Simulation summary

MoNi14Al (P4/mmm)
functional: r2SCAN
net magnetic moment: 0.38 μB per atom

Hf4GaAlC2 (P-6m2)
functional: r2SCAN
reflectance (450 nm): 42 %
reflectance (550 nm): 46 %
reflectance (633 nm): 50 %
reflectance (650 nm): 51 %

AgMg2AlS4 (I-42m)
functional: r2SCAN
electron mass (in the ab plane): 0.27 m_e
electron mass (along c): 0.28 m_e

orthorhombic Sc$_{7}$S (Cmcm, orthorhombic)
functional: r2SCAN
plasma frequency: 1.56 eV
rms Fermi velocity: 1.77 ×10⁵ m/s
resistivity times mean free path: 39.1 ×10⁻¹⁶ Ω m²
lowest plasma frequency: 0.67 eV
highest plasma frequency: 2.52 eV
resistivity times mean free path along best axis: 15.7 ×10⁻¹⁶ Ω m²

tetragonal PtAuAl$_{4}$ (P4/mmm, tetragonal)
functional: r2SCAN
shear modulus: 42.6 GPa
Young's modulus: 115 GPa
Poisson ratio: 0.35
density: 7.84 g/cm³
hydrostatic bulk modulus: 128 GPa
universal anisotropy index: 0.24

orthorhombic CuNiMnO$_{4}$ (Imma, orthorhombic)
functional: r²SCAN+U
nearest neighbours (Cu–O): 1.88 Å
nearest neighbours (Mn–O): 1.89 Å
nearest neighbours (Ni–O): 2.02 Å

tetragonal Y$_{5}$CoZn$_{4}$ (P4/mmm, tetragonal)
functional: r2SCAN
net magnetic moment: 0.00 μB per atom

cubic Fr$_{2}$KYCl$_{6}$ (Fm$\bar{3}$m, cubic)
functional: r²SCAN+rVV10 shifted to the HSE06 gap
refractive index at long wavelengths: 1.66
electronic permittivity: 2.76
refractive index at 589 nm: 1.68
Abbe number: 44
onset of direct absorption at 1 per μm: 6.59 eV
computed onset above band gap: 0.19 eV